At the transition-state theory on rev-vdW-DF2//r²SCAN+rVV10 level, the reaction Ru(tmm)(CO)3 → Ru(tmm)(CO)2* + CO (Ru(tmm)(CO)3 = tricarbonyl(trimethylenemethane)ruthenium) on OH-terminated monoclinic HfO2(-111) (2.3 terminal and 2.3 bridging OH nm⁻²) (1.31 nm² supercell, gas pressure 10 Pa) (remark: this method missed its lab check on sticking probabilities) shows an Arrhenius activation energy of the surface reaction starting from the adsorbed state at 250 °C of 1.46 eV, a log10[k(250 °C)/s⁻¹] for the adsorbed precursor state reacting of -1.0, a log10 kr (reverse reaction, kr in s⁻¹) at 250 °C of 10.3 and a log10 of the probability of reaction per gas-surface collision at 250 °C of -13.4.
According to optB88-vdW//r²SCAN+rVV10, H2 adsorbed on a full inhibitor layer of (dimethylamino)dimethyl(octyl)silane (bound by SiMe2(nOct)(NMe2) + H* → SiC10H23* + C2H7N; 2.8 per nm²) on OH-terminated amorphous SiO2 (4.1 OH nm⁻²) (surface cell area 1.45 nm²) (remark: r2SCAN+rVV10 missed its lab check on layers' densities and losses; one patch of a glass that a learned potential made; the reference surface relaxed to a lower form; the slab has a lower form) has a molecular ΔE_ads (negative for binding) of -0.07 eV.
According to transition-state theory on rev-vdW-DF2//r²SCAN+rVV10 (no better than guessing on published processes), the initial uptake of bis(ethylcyclopentadienyl)ruthenium with no inhibitor on Si0.5Ge0.5(100), with OH on each dimer's Si and H on its Ge, on alternate sides of the row versus methylated amorphous SiO2 (a model of SiOCH), with 2.8 Si-CH3 and 1.4 OH per nm² (precursor gas at 10 Pa) (remark: this method missed its lab check on sticking probabilities; first steps on ideal surfaces, not a film's selectivity; one patch of a glass that a learned potential made; the slab may have a lower form; this approach missed its lab check on selectivity; uptake on SiOCH may be too high; uptake on hydroxylated SiGe may be too high) has an uptake rate ratio, hydroxylated SiGe versus SiOCH (log10), at 250 °C of 1.9 and an uptake rate ratio, hydroxylated SiGe versus SiOCH (log10), at 350 °C of 0.9.
At the rev-vdW-DF2//r²SCAN+rVV10 level, the reaction MoCl5 → MoCl4* + Cl* at a full inhibitor layer of octylphosphonic acid (bound by OctPO3H2 → PC8H18O3* + ½ H2; 5.4 per nm²) on bare W(110) slab (surface cell area 1.48 nm²) (remark: not checked against measurements; an inhibitor lifts off the surface, over an unknown barrier; from a constrained structure, not a true saddle; includes a rearrangement of the surface; the inhibitors move aside, over an unknown barrier; the top may be a constrained point on the way into the layer) shows a ΔE‡ relative to the separated reactants of 0.54 eV and an increase in TS energy caused by the inhibitor, relative to the uninhibited surface, each at its best site of 6.68 eV.